Computed values

compound  space group  functional  result
RbCl5  Cm  r2SCAN+rVV10  total (electronic + ionic) dielectric constant 7.2
InNb6S8  P-3, no. 147  r2SCAN+rVV10  computed electronic band gap 0.00 eV